When orthorhombic SnRhMg (space group Pnma) is calculated with DFT (PBEsol), the heat of formation is -0.5 eV per atom. When rock-salt LuTe (space group Fm-3m) is calculated with DFT (PBE), the theoretical bandgap is 0.0 eV. We ran r2SCAN+rVV10 on a (001)-oriented surface of orthorhombic ThY2Te3 (space group Immm) and found that its vacuum work function is 3.1 eV. We ran r2SCAN meta-GGA on monoclinic InMg2AgTe4 (space group P21/m) and found that its heat of formation is -0.6 eV per atom. When the Au(100)/MgO/MgO/NiO stack under 0.5% compressive strain is calculated with PBE+U, the electron work function is 4.20 eV, the ordering energy ΔE is 64.1 meV, the film stress × thickness is -2.01 N/m and the work of separation (WoS) is 0.393 J m⁻². When a (0001)-oriented surface of rhombohedral Pb5Rh3Cs2 (space group R-3m) is calculated with DFT (PBE), the specific surface energy is 0.0 J m⁻². We ran DFT (PBEsol) on Ce-doped {Lu6Y6}[Al4Mg2Sc2](Al6Ga4Si2)O48 and found that its host lattice parameter is 12.060 Å. We ran r2SCAN+rVV10 on monoclinic CdTl2Cl4 (space group C2/c) and found that its volume is 28 A^3/atom. When 2H-NbSe2 (space group P63/mmc) is calculated with optB86b-vdW, the sliding energy barrier is 3.46 meV/Å² and the sliding energy barrier (higher value if there are two interlayer gaps) is 3.46 meV/Å². When monoclinic CdCaLi4O4 (space group P2/m) is calculated with r2SCAN meta-GGA, the heat of formation is -2.1 eV per atom. We ran HSE06 hybrid DFT on rhombohedral MgPbF6 (space group R-3) and found that its theoretical smallest direct gap is 5.49 eV. When rhombohedral CdAuPt2 (space group R-3m) is calculated with DFT (PBE), the volume is 17 A^3/atom.